{"formula": "O added to a regular As-As bond near the interface of Al₂O₃ on the As-terminated (001) face of GaAs", "case": "top interface Al₂O₃/GaAs(001) with As termination, no. 1, 1.0 Å on the GaAs side", "xc": "HSE", "remark": "one site in one model; the passivant doesn't stay bonded at the defect; the defect moves or rebonds away from this site", "net spin moment, q = 0 [Bohr magnetons]": 0.00, "d_min of the O atom (bond to Al, q = 0) [Å]": 1.701, "intrinsic atomic orbital (IAO) partial charge of O in charge state 0 [e]": -0.89}
{"formula": "missing O atom with S added, near the boundary of amorphous Al₂O₃ on amorphous InGaZnO₄", "case": "in the amorphous Al₂O₃, 0.6 Å away from interface 1", "xc": "HSE", "remark": "one site in one model; its depth differs with its charge", "net spin moment, q = +5 [Bohr magnetons]": 1, "d_min of the S atom (bond to O, q = +5) [Å]": 1.468, "intrinsic atomic orbital (IAO) partial charge of S in charge state +5 [e]": 1.31, "max. Hirshfeld spin per atom (S, q = +5) [Bohr magnetons]": 0.45}
{"formula": "In_Hf defect near the interface between amorphous HfO₂ and the amorphous In₃GaZn₂O₈ beneath it", "case": "layer: amorphous In₃GaZn₂O₈, distance from interface 1: 0.0 Å, bonded atoms: 6 O", "xc": "HSE", "remark": "one site in one model", "net spin moment, q = 0 [Bohr magnetons]": 1, "d_min of the In atom (bond to O, q = 0) [Å]": 2.070, "intrinsic atomic orbital (IAO) partial charge of In in charge state 0 [e]": 1.16, "max. Hirshfeld spin per atom (O, q = 0) [Bohr magnetons]": 0.59}
{"formula": "C on Si's site with added F near the interface of nitrided SiO2 on the polar faces of 4H-SiC", "case": "3.2 Å into the 4H-SiC from interface 1, the Si face, (0001), of 4H-SiC against nitrided SiO2", "xc": "HSE", "remark": "one site in one model", "net spin moment, q = 0 [Bohr magnetons]": 1, "max. Hirshfeld spin per atom (C, q = 0) [Bohr magnetons]": 0.63}